Calculated properties

monoclinic HfO2, missing Hf atom complexed with H in an interstitial position (V_Hf–H_i), spin magnetic moments of 0 and 1 μB in charge states -1 and -2, respectively, metastable in charge state -2 | DD-r2SCAN + one-dimensional multiphonon theory with HSE06 coupling (remark: one charge is never the lowest (negative U); the carrier changes its orbital on the way; one vibration describes it poorly; the host also self-traps holes; other routes probably dominate; such values missed their lab check badly, and real capture can be far faster) | σp (direct multiphonon, 300 K, q = -2): 9.9e-21 cm²
Si3N4 (amorphous, surface NH2: 4.3 nm⁻², surface NH: 4.3 nm⁻²), etch step (*N)2(*NH)SiF + HF(g) → (*N)(*NH)SiF2 + *NH (HF breaking the Si-N back bond (to *N), with a neighbouring group of the surface as the proton's relay), Si center, neighbors before reaction F (1.61 Å), N (1.70 Å), N (1.78 Å) and N (1.82 Å), scission of the 1.82 Å bond, 1.16 nm² cell | HSE06-D3(BJ)//r2SCAN+rVV10 (remark: one patch of a glass that a learned potential made; one site of one small amorphous model; the surface is metastable, as it has a lower form) | calculated energy gap Eg of the thin slab with its surface states prior to the reaction: 4.55 eV | highest occupied level of the slab relative to the vacuum level before reaction: -5.40 eV | vacuum-referenced lowest unoccupied eigenvalue of the slab prior to the step: -0.85 eV